DFT results

crystal, symmetry, system, measured, functional, result
monoclinic YNi3Si2, C2/m, -, -, r2SCAN, volumetric mass density 6.39 g/cm³; energy above the lowest-energy combination of other phases -6 meV/atom; cohesive energy of the solid 5.34 eV atom⁻¹; N(EF) 0.47 per eV per atom
InNbO3, Fd-3m, -, -, HSE06, volumetric mass density 5.77 g/cm³; energy above the lowest-energy combination of other phases 87 meV/atom
CdGaON, Pca21, -, -, r2SCAN, volumetric mass density 6.55 g/cm³; energy above the lowest-energy combination of other phases 50 meV/atom; cohesive energy of the solid 3.79 eV atom⁻¹
tetragonal TbAuSb2, P4/nmm, -, -, r2SCAN, volumetric mass density 10.27 g/cm³; energy above the lowest-energy combination of other phases 62 meV/atom; N(EF) 0.30 per eV per atom
cubic WPd12, Im-3, -, -, r2SCAN, volumetric mass density 12.04 g/cm³; energy above the lowest-energy combination of other phases 69 meV/atom; cohesive energy of the solid 4.40 eV atom⁻¹; N(EF) 0.76 per eV per atom
triclinic LuWO4, P-1, NM calculation, -, r²SCAN+U, volumetric mass density 9.46 g/cm³
β-Nb2N, -, -, Nb2N (phase not stated): density 8.31 g/cm³ (X-ray), r²SCAN+rVV10, volumetric mass density 8.26 g/cm³; energy above the lowest-energy combination of other phases -151 meV/atom; cohesive energy of the solid 7.22 eV atom⁻¹; N(EF) 0.37 per eV per atom
hexagonal Hf3GeC2, P6_3/mmc, -, -, r2SCAN, volumetric mass density 11.87 g/cm³; energy above the lowest-energy combination of other phases -8 meV/atom; cohesive energy of the solid 7.35 eV atom⁻¹; N(EF) 0.25 per eV per atom
orthorhombic ScSe3, Cmcm, -, -, rev-vdW-DF2, volumetric mass density 5.53 g/cm³; energy above the lowest-energy combination of other phases 37 meV/atom; N(EF) 0.186 per eV per atom
orthorhombic CuAsTe, Pnma, -, -, r²SCAN+rVV10, volumetric mass density 6.06 g/cm³; energy above the lowest-energy combination of other phases -7 meV/atom; cohesive energy of the solid 3.27 eV atom⁻¹; N(EF) 0.19 per eV per atom
tetragonal Ti2Nb5, I4/mmm, -, -, r2SCAN, volumetric mass density 7.44 g/cm³; energy above the lowest-energy combination of other phases 29 meV/atom; cohesive energy of the solid 5.90 eV atom⁻¹; N(EF) 1.48 per eV per atom
tetragonal Ba3Hf2O7, I4/mmm, -, -, r2SCAN, volumetric mass density 7.70 g/cm³; energy above the lowest-energy combination of other phases -1 meV/atom; cohesive energy of the solid 6.75 eV atom⁻¹
HoTaC2, R-3m, -, -, PBEsol, volumetric mass density 12.10 g/cm³; energy above the lowest-energy combination of other phases -50 meV/atom; N(EF) 0.17 per eV per atom
monoclinic Mg2ZnTe3, Cc, -, -, r2SCAN, volumetric mass density 4.30 g/cm³; energy above the lowest-energy combination of other phases 13 meV/atom; cohesive energy of the solid 2.83 eV atom⁻¹
Hf3Te2, I4/mmm, -, -, rev-vdW-DF2, volumetric mass density 10.71 g/cm³; energy above the lowest-energy combination of other phases -14 meV/atom; N(EF) 0.48 per eV per atom
monoclinic Ag2Al2Te3S, C2, -, -, r2SCAN, volumetric mass density 5.07 g/cm³; energy above the lowest-energy combination of other phases 31 meV/atom; cohesive energy of the solid 3.37 eV atom⁻¹
orthorhombic CrPO4, Imma, -, -, r²SCAN+U, volumetric mass density 3.43 g/cm³; energy above the lowest-energy combination of other phases -40 meV/atom
trigonal Mg3Ni4Al2, P-3m1, -, -, r2SCAN, volumetric mass density 5.00 g/cm³; energy above the lowest-energy combination of other phases 92 meV/atom; cohesive energy of the solid 3.74 eV atom⁻¹; N(EF) 0.39 per eV per atom
Ta11W5, Pm, -, -, r²SCAN+rVV10, volumetric mass density 17.64 g/cm³; energy above the lowest-energy combination of other phases 31 meV/atom; cohesive energy of the solid 8.40 eV atom⁻¹; N(EF) 0.95 per eV per atom
monoclinic GaAl2Te3, C2/m, -, -, r²SCAN+rVV10, volumetric mass density 4.50 g/cm³; energy above the lowest-energy combination of other phases 0 meV/atom; cohesive energy of the solid 3.45 eV atom⁻¹
orthorhombic CuGePS, Pca2_1, -, -, r²SCAN+rVV10, volumetric mass density 4.46 g/cm³; energy above the lowest-energy combination of other phases 8 meV/atom; cohesive energy of the solid 3.99 eV atom⁻¹
monoclinic Pd2CrSe4, C2/m, -, -, r2SCAN, volumetric mass density 7.11 g/cm³; energy above the lowest-energy combination of other phases 105 meV/atom; cohesive energy of the solid 3.54 eV atom⁻¹; N(EF) 0.56 per eV per atom
W5N6, P63/mcm, -, -, HSE06, volumetric mass density 14.57 g/cm³; energy above the lowest-energy combination of other phases 166 meV/atom
YZr3Al8, R3m, -, -, r2SCAN, volumetric mass density 4.40 g/cm³; energy above the lowest-energy combination of other phases 22 meV/atom; cohesive energy of the solid 4.74 eV atom⁻¹; N(EF) 0.40 per eV per atom